First-principles data

* ordered Zr0.25Ti0.75O2 in P2, No. 3: GGA-PBEsol (remark: doubtful) electron effective mass 4.42 electron masses